Computed values

HSE06 hybrid DFT predicts that stillwellite-type SrBAsO₅ has an optical permittivity ε_opt of 2.83, an index of refraction (n) of 1.68, a linear birefringence of 0.029, an optical reflectivity at photon energies below E_g of 0.065 and a high-frequency polarizability α_∞ of 9.03 Å³ per formula unit.

Experiment gives CaSe (Fm-3m) an electronic permittivity of 5.1 (rock-salt) and a refractive index of 2.245 (at 656 nm). r2SCAN and r2SCAN+rVV10 gives B1 CaSe an optical permittivity ε_opt of 5.11, a lattice contribution to the static dielectric constant of 5.65, an index of refraction (n) of 2.26, a linear birefringence of 0.000, an optical reflectivity at photon energies below E_g of 0.149 and a high-frequency polarizability α_∞ of 7.11 Å³ per formula unit.

r2SCAN meta-GGA gives AlNb₃As₆O₂₄ (No. 146) an optical permittivity ε_opt of 3.39, a lattice contribution to the static dielectric constant of 8.73, an index of refraction (n) of 1.84, a linear birefringence of 0.026, an optical reflectivity at photon energies below E_g of 0.088 and a high-frequency polarizability α_∞ of 53.8 Å³ per formula unit.

HSE06 hybrid DFT gives Ga2Se5 (C2/m) an optical permittivity ε_opt of 8.77, an index of refraction (n) of 2.96, a linear birefringence of 1.205, an optical reflectivity at photon energies below E_g of 0.245 and a high-frequency polarizability α_∞ of 30.0 Å³ per formula unit.